clean W(110) surface, reaction [C6H5N]H* + Zr(NMe2)4 → [C6H5N]Zr(NMe2)3* + HNMe2 (Zr(NMe2)4 = tetrakis(dimethylamido)zirconium) at a full inhibitor layer of aniline (bound by aniline → C6H6N* + ½ H2; 2.7 per nm²), simulation cell cross-section 1.48 nm²; r2SCAN+rVV10; Bader charge of the reacting H atom at the transition state 0.45 e; Bader charge of the reacting Zr atom at the transition state 2.40 e
OH-terminated monoclinic HfO2(-111) (2.3 terminal and 2.3 bridging OH nm⁻²), reaction O-H* + MoF6 → O-MoF5* + HF (with that O pulled off the surface), simulation cell cross-section 1.31 nm²; r2SCAN+rVV10; Bader charge of the reacting H atom at the transition state 0.67 e; Bader charge of the reacting Mo atom at the transition state 3.06 e; Bader charge of the reacting F atom at the transition state -0.75 e
hydroxylated rutile SnO2(110), with 4.7 terminal OH and 4.7 bridging OH per nm², reaction O-H* + RuCp2 → O-Ru(C5H5)* + CpH (RuCp2 = bis(cyclopentadienyl)ruthenium), 1.29 nm² cell; r2SCAN+rVV10 (remark: other bonds change too; sensitive to the slab's thickness); Bader charge of the reacting H atom at the transition state 0.15 e; Bader charge of the reacting Ru atom at the transition state 0.80 e
theta-TaN(0001), NH-terminated, with NH filling all sites of the next N layer, reaction N-H* + MoF6 → N-MoF5* + HF, simulation cell cross-section 0.89 nm²; r2SCAN+rVV10 (remark: its electronic state is in doubt); Bader charge of the reacting H atom at the transition state 0.58 e; Bader charge of the reacting Mo atom at the transition state 2.92 e; Bader charge of the reacting F atom at the transition state -0.69 e